cuprite (Cu<sub>2</sub>O), P diffusing interstitially, path: the lowest for long-range travel, charge +1; DFT-PBEsol (remark: a rival form or path lies close; not checked against measurements); lowest principal value of the elastic dipole difference, saddle point minus orientation-averaged ground state (positive = expansive) -9.0 eV; ΔP<sub>2</sub> (ΔP<sub>1</sub> ≤ ΔP<sub>2</sub> ≤ ΔP<sub>3</sub>), principal values of the saddle-point elastic dipole minus the orientation-averaged ground-state dipole, positive = expansive -7.8 eV; max. principal value of the migration dipole tensor, transition state minus orientational average of the ground state (> 0 for expansion) -5.0 eV
3C-Ag, vacancy-mediated Nb diffusion on the Ag sublattice, path: the lowest for long-range travel; RPBE (remark: a rival form or path lies close; the same calculation in PBEsol missed its lab check); lowest principal value of the elastic dipole difference, saddle point minus orientation-averaged ground state (positive = expansive) -2.2 eV; ΔP<sub>2</sub> (ΔP<sub>1</sub> ≤ ΔP<sub>2</sub> ≤ ΔP<sub>3</sub>), principal values of the saddle-point elastic dipole minus the orientation-averaged ground-state dipole, positive = expansive 0.0 eV; max. principal value of the migration dipole tensor, transition state minus orientational average of the ground state (> 0 for expansion) 4.5 eV
rutile SnO<sub>2</sub>, Au diffusing interstitially, path: the lowest for long-range travel along one line, charge +1; DFT-PBEsol (remark: not checked against measurements); lowest principal value of the elastic dipole difference, saddle point minus orientation-averaged ground state (positive = expansive) -3.9 eV; ΔP<sub>2</sub> (ΔP<sub>1</sub> ≤ ΔP<sub>2</sub> ≤ ΔP<sub>3</sub>), principal values of the saddle-point elastic dipole minus the orientation-averaged ground-state dipole, positive = expansive -3.9 eV; max. principal value of the migration dipole tensor, transition state minus orientational average of the ground state (> 0 for expansion) -1.4 eV
anatase TiO<sub>2</sub>, Cu diffusing interstitially, path: the lowest for long-range travel, charge +1; DFT (r2SCAN) (remark: not checked against measurements); lowest principal value of the elastic dipole difference, saddle point minus orientation-averaged ground state (positive = expansive) -3.7 eV; ΔP<sub>2</sub> (ΔP<sub>1</sub> ≤ ΔP<sub>2</sub> ≤ ΔP<sub>3</sub>), principal values of the saddle-point elastic dipole minus the orientation-averaged ground-state dipole, positive = expansive 1.7 eV; max. principal value of the migration dipole tensor, transition state minus orientational average of the ground state (> 0 for expansion) 7.4 eV
rhombohedral LaAlO<sub>3</sub> (space group R-3c, no. 167), Ag diffusing interstitially, path: the lowest for long-range travel, charge +1; DFT (r2SCAN) (remark: rough, as the host's stress is far from linear; a rival form or path lies close; not checked against measurements); lowest principal value of the elastic dipole difference, saddle point minus orientation-averaged ground state (positive = expansive) -4.6 eV; ΔP<sub>2</sub> (ΔP<sub>1</sub> ≤ ΔP<sub>2</sub> ≤ ΔP<sub>3</sub>), principal values of the saddle-point elastic dipole minus the orientation-averaged ground-state dipole, positive = expansive 9.4 eV; max. principal value of the migration dipole tensor, transition state minus orientational average of the ground state (> 0 for expansion) 14.9 eV
zinc-blende GaP, C diffusing interstitially, path: the lowest for long-range travel, charge +2; DFT-PBEsol (remark: not checked against measurements); lowest principal value of the elastic dipole difference, saddle point minus orientation-averaged ground state (positive = expansive) -4.1 eV; ΔP<sub>2</sub> (ΔP<sub>1</sub> ≤ ΔP<sub>2</sub> ≤ ΔP<sub>3</sub>), principal values of the saddle-point elastic dipole minus the orientation-averaged ground-state dipole, positive = expansive 2.3 eV; max. principal value of the migration dipole tensor, transition state minus orientational average of the ground state (> 0 for expansion) 8.5 eV
cubic BAs, Zn diffusing interstitially, path: the lowest for long-range travel, charge +2; hybrid DFT (HSE06) (remark: not checked against measurements); lowest principal value of the elastic dipole difference, saddle point minus orientation-averaged ground state (positive = expansive) -3.3 eV; ΔP<sub>2</sub> (ΔP<sub>1</sub> ≤ ΔP<sub>2</sub> ≤ ΔP<sub>3</sub>), principal values of the saddle-point elastic dipole minus the orientation-averaged ground-state dipole, positive = expansive 5.4 eV; max. principal value of the migration dipole tensor, transition state minus orientational average of the ground state (> 0 for expansion) 5.4 eV
cubic Y<sub>2</sub>O<sub>3</sub> (space group Ia-3, no. 206), vacancy-mediated N diffusion on the O sublattice, path: the lowest for long-range travel, charge -1; DFT-PBEsol (remark: a rival form or path lies close; not checked against measurements); lowest principal value of the elastic dipole difference, saddle point minus orientation-averaged ground state (positive = expansive) -2.1 eV; ΔP<sub>2</sub> (ΔP<sub>1</sub> ≤ ΔP<sub>2</sub> ≤ ΔP<sub>3</sub>), principal values of the saddle-point elastic dipole minus the orientation-averaged ground-state dipole, positive = expansive 2.0 eV; max. principal value of the migration dipole tensor, transition state minus orientational average of the ground state (> 0 for expansion) 5.3 eV